DFT results

aqueous [In(C2H8N2)3]³⁺ ion, octahedral, singlet, ligand bound by 6 amine N; ligand, in any protonation state: ethylenediamine by B3LYP-D4/C-PCM with no outer waters -> d(In–N_amine) 2.296 Å